- vanadium ditelluride (VTe2), 2D sheet: PBE conduction band minimum below the vacuum level 4.8 eV
- ReMo3S4Te4 [Pm]: r²SCAN+D3(BJ) length of lattice vector a 5.950 Å, b 3.287 Å, lattice constant c 13.09 Å, mass per unit volume 7.226 g/cm^3, average distance from each atom to its closest neighbor 2.519 Å, cell angle beta (conventional cell) 93.00 deg